GaAu3Te2Se2 (#8), periodic 2/2 multilayer / r2SCAN / mean distance from Te to its 4 nearest neighbours 2.680 Å / mean distance from Se to its 4 nearest neighbours 2.546 Å